Task: estimate the B3LYP-D4/C-PCM with no outer waters result for [PbF(H2O)3]+ in water (distorted seesaw, singlet).
Answer: bond length from Pb to F 2.193 Å, shortest bond length from Pb to water 2.523 Å and longest bond length from Pb to water 2.614 Å